h-boron nitride, pair made of a N monovacancy and Mg substituting for B, at the measured lattice, charge -1, spin 1/2, about Cs symmetry, nucleus: B with 2 N at 1.46 to 1.55 Å, with the most spin, mean of 2 alike / PBEsol on HSE06 geometries / isotropic ¹¹B hyperfine coupling constant 15.0 MHz / axial part b of the boron-11 hyperfine tensor (where A∥ = a + 2b) 15.4 MHz / CQ(¹¹B) 1.92 MHz / spin-up minus spin-down electron count in the atom's Voronoi cell 0.262 electrons